Simulation summary

Formula & Case & Theory & Remark & Result \\
\hline
O vacancy with added NH near the interface of SiO2 on the polar faces of 4H-SiC (model 3) & 0.8 Å into the a-SiO2 from interface 1, (0001) Si face of 4H-SiC in contact with SiO2 & HISS & one site in one model; the passivant doesn't stay bonded at the defect; its rebonding leaves an atom further out short of a bond; not checked against measurements & binding energy (positive if bound) relative to a free NH radical (charge +1 before and after) 5.78 eV \\
O vacancy with added NH near the interface of amorphous Al2O3 on amorphous InGaZnO4 & 1.5 Å into the a-InGaZnO4 from interface 1 & HISS & one site in one model; a nearby site is lower; a lower state of another sort isn't counted; a lower structure may be missing; the passivant doesn't stay bonded at the defect; includes a wider rearrangement of the stack; an unsure charge correction; not checked against measurements & binding energy (positive if bound) relative to a free NH radical (Fermi level at the VBM of amorphous InGaZnO4) 12.28 eV; binding energy (positive if bound) relative to a free NH radical (Fermi level at mid-gap of amorphous InGaZnO4) 5.17 eV \\